theta-Al2O3 (C2/m), N_O defect, O site with 3 Al ligands, mean bond length 1.79 Å, net spin moment 1 μB when the charge is 0 and 0 μB when it is -1, metastable geometry at charge -1; DFT-r2SCAN (remark: from an extrapolated curve; such barriers missed their lab check, and real ones can be far lower); classical barrier for hole capture at charge state -1 (configuration-coordinate diagram): 0.37 eV
Si–N bond-breaking reaction between OH⁻ and a cluster mimicking silicon nitride (Si(NH2)2(OH)-NHSiH3) under aqueous conditions, 6 additional explicit water molecules, 1 M etchant, associative mechanism; r2SCAN-D4/SMD//B3LYP-D4 (remark: this method missed its lab check); ΔG_TS4 relative to the sum of the isolated reactants (H transfer, T = 25 °C): 14.1 kJ mol⁻¹; free energy of the adduct INT4 relative to the isolated reactants at 25 °C: 10.2 kJ mol⁻¹; Gibbs energy of the fifth transition state relative to the separated reactants, Si-N breaks and H transfer, 25 °C: 11.5 kJ mol⁻¹; Gibbs free energy of the product complex relative to the separated reactants at 25 °C: -41.5 kJ mol⁻¹
the first transition state in the aqueous cleavage of the Si-O bond of Si(OH)3-OAs(OH)2 (a cluster model of arsenic-doped oxide) by two HF, 3 further explicit waters, etchant at 1 mol/L, its parts already together, associative path; at this point: Si-F forms; B3LYP-D4/C-PCM; Si–O_LG distance (LG: leaving group): 1.661 Å; imaginary-mode frequency ν_i (magnitude): 139 cm^-1; forming Si–F bond distance: 2.189 Å; angle between the incoming and leaving groups at the reaction center: 178 °
In-Ga-O in the amorphous phase (In:Ga at. ratio 1:2), O atom (bonded to 1 In and 2 Ga; 3.33 Å from the defect) at an O vacancy (charge 0; the missing O was bonded to 1 In and 3 Ga; nearest metals Ga at 1.6 Å, Ga at 1.7 Å, Ga at 2.3 Å, In at 2.7 Å and Ga at 3.2 Å); DFT-r2SCAN (remark: such values missed their lab check; a learned potential made the glass); electric quadrupole coupling constant C_Q of the O-17 nucleus: 4.99 MHz; quadrupolar asymmetry parameter η_Q: 0.53
Fe on Ga's site near the interface of amorphous SiO2 on amorphous InGaZnO4 (model 2), z = 4.1 Å into amorphous InGaZnO4, with z = 0 at interface 1; DFT-HSE06 (remark: one site in one model; the glass itself may hold the carrier; includes a wider rearrangement of the stack; an unsure charge correction); (+2/+1) charge transition level above the VBM of amorphous InGaZnO4: 0.61 eV; (+1/0) charge transition level above the VBM of amorphous InGaZnO4: 0.93 eV
interstitial Rh atom in organosilicate glass (SiCOH) with one methyl per three Si atoms, net charge +1, Fermi energy at midgap, cell average over ground-state sites; r2SCAN+rVV10 on r2SCAN geometries (remark: not checked against measurements; the glass is a bond-switching model); heat of solution relative to bulk Rh: 3.77 eV; solution energy relative to an isolated Rh atom: -2.01 eV
single F atom on free-standing single-layer 1H-WS2 with a monovacancy in the upper S plane, site reached on approach from above; RPBE-D3(0) on r2SCAN+rVV10 geometries; M_tot (spin): 1 μ_B
amorphous indium gallium zinc oxide with an atomic ratio of In:Ga:Zn = 2:3:1, O vacancy with one H 3.0 Å away (charge 0; as H on metal; the missing O was bonded to 2 Ga and 1 Zn; the metals nearest to the vacant site are Zn at 2.1 Å, In at 2.1 Å, In at 2.5 Å, Ga at 3.2 Å and Ga at 3.6 Å); HSE06 on r2SCAN geometries (remark: not checked against measurements; a learned potential made the glass; this form is never the stable one in HSE06); standard deviation of the complete electron paramagnetic resonance line shape from hyperfine coupling to indium, gallium and hydrogen nuclei: 626.0 mT; standard deviation of the full EPR spectrum due to In, Ga and H hyperfine splittings excluding the largest-contributing nucleus: 13.1 mT; participation ratio P of the spin distribution (~170-atom cell, whole cell = 1): 0.025
interstitial H in amorphous In-Si oxide (In:Si = 5:1), charge -1, with H bonded to In at 1.85 Å, and 2.73 Å from the nearest O; DFT-r2SCAN (remark: a learned potential made the glass; this method's wavenumbers just missed their lab check); harmonic ν_max of H: 1339 cm^-1; H Bader charge: -0.46 e
(001)-oriented polar orthorhombic Hf0.5Zr0.5O2 film (space group Pca2_1) between two short-circuited RuAl(110) electrodes, 8 cation layers, ordered alloy, CsCl-structure RuAl lattice-matched to the film, abrupt monodomain, P measured from cubic fluorite, top interface with an extra 1/2 O per outermost cation, polarization directed toward the top interface; r2SCAN+rVV10 (remark: the same calculation in HSE06 missed its lab check); conduction-band offset from the electrode Fermi level (P away from the interface): 1.61 eV; n-type SBH (polarization into the interface): 1.64 eV; hole Schottky barrier height with polarization pointing away from the interface: 2.99 eV; Φ_p (P pointing toward the interface): 2.97 eV
beta-Si3N4 (10-10) (clean surface), Si atom (bonded to 3 C and Cl) of intact adsorbed SiMe3Cl, areal coverage of 0.76 per square nanometer; HSE06 ΔSCF on r2SCAN+rVV10 geometries (remark: its lab check passed, but had no case like this; at best metastable, as a reacted form is lower); BE(Si 2p3/2) relative to E_vac of the surface prior to adsorption (single-line experimental calibration): 107.85 eV; XPS chemical shift of Si 2p3/2 from the substrate component: 0.41 eV
Ga-Zn-O in the amorphous phase (Ga:Zn at. ratio 1:1), O atom (bonded to 1 Ga and 3 Zn; 3.78 Å from the defect) at an O vacancy holding two H (charge +2; as one H on metal and a hydroxyl; the missing O was bonded to 2 Ga and 1 Zn; nearest metals Ga at 1.8 Å, Zn at 2.2 Å, Ga at 2.9 Å, Zn at 3.1 Å and Ga at 3.2 Å); DFT-r2SCAN (remark: such values missed their lab check; a learned potential made the glass); electric quadrupole coupling constant C_Q of the O-17 nucleus: -1.60 MHz; quadrupolar asymmetry parameter η_Q: 0.31
WSSe bilayer undergoing AbA BcB → AbA CaC interlayer sliding, layers S-W-Se (lower) and Se-W-S (upper) counted from the bottom, under a normal load of 1 GPa, stacking sequence read from the bottom, uppercase = anion; DFT (LDA) (remark: not checked against measurements); fixed lattice constant (a = a_monolayer): 3.191 Å; change in the electrostatic potential step (top vacuum minus bottom vacuum): 126.1 mV; switchable 2D polarization (half the absolute change in out-of-plane dipole moment per unit area): 0.558 pC/m; barrier to relative in-plane translation of the layers: 23.28 meV per unit cell; area-normalised energy barrier to interlayer sliding: 2.640 meV/Å^2; interlayer shear strength: 728 MPa
β-PbF2(111), ligand transfer F* + SiHCl(CH3)2 → Cl* + SiHF(CH3)2, which hands Cl to a top Pb atom (originally bonded to 7 F), 1.35 nm² cell; RPBE//r2SCAN+rVV10 (remark: r2SCAN+rVV10 missed its lab check on barriers; may include a rearrangement of the surface); reverse reaction barrier with the products still adsorbed: 0.75 eV
freestanding (011)-oriented ZrO2 thin film 8 cation layers thick, cut from the ferroelectric orthorhombic Pca2_1 phase, polar c axis, 1 × (3 O → 2 N) per 38 Å² cell on each surface; r2SCAN+rVV10 (remark: not checked against measurements; the bare film is only metastable); change in ionization potential relative to the bare film (from the bulk VBM, averaged over both surfaces): 0.46 eV
Ni(iPr-amd)2 adsorbed on Al-terminated Ni2Al3(10-11), iPr-amd: N,N'-diisopropylacetamidinate; rev-vdW-DF2 (remark: some starts fell apart, so it may be short-lived); shortest adsorbate-to-substrate Ni–Al bond distance: 2.42 Å; shortest adsorbate-to-substrate N–Al bond distance: 2.08 Å; r_max(C–C), adsorbate-internal bonds: 1.54 Å; longest intra-adsorbate Ni-N bond length: 2.14 Å; longest intra-adsorbate C-N bond length: 1.52 Å